DFT results

Compound & Symmetry & Method & Bulk modulus [GPa] \\
\hline
In$_3$Mg$_6$La$_2$ & P$\bar{6}$2m, No. 189 & r²SCAN & 44 \\
ordered ScAs$_{0.8}$P$_{0.2}$ & I4/m, No. 87 & r²SCAN & 94 \\
CoRh5Ga6 & Immm & r²SCAN & 199 \\
CaLiI$_3$ & P2$_1$/m, No. 11 & r²SCAN+rVV10 & 12 \\
CoMn$_2$Hf$_3$ & Pmmm, No. 47 & r²SCAN & 131 \\
In$_2$ZnZr$_3$ & P4/mmm, No. 123 & r²SCAN & 103 \\
BiMn2SnO6 & P1 & r²SCAN+U & 133 \\
GaNi$_2$La$_4$Ge$_4$ & C2/m, No. 12 & r²SCAN & 76 \\